{"formula": "rhombohedral Mo2TiSi2C5", "sg": "R3m", "case": "uniaxial strain ∥ [1-100]: +1.5%", "xc": "DFT (PBE)", "mean lateral strain ε_lat [%]": -0.413}
{"formula": "Ga2NP", "sg": "P3m1", "case": "-1.5% uniaxial strain along [11-20]", "xc": "DFT (PBE)", "mean lateral strain ε_lat [%]": 0.352}
{"formula": "tetragonal NbFePb2O6", "sg": "P4/mmm", "case": "uniaxial strain ∥ [001]: +0.8%", "xc": "DFT (PBEsol)", "mean lateral strain ε_lat [%]": -0.173}
{"formula": "rhombohedral Ta2CuAgO6", "sg": "R32", "case": "uniaxial strain ∥ [0001]: +1%", "xc": "DFT (PBEsol)", "mean lateral strain ε_lat [%]": -0.334}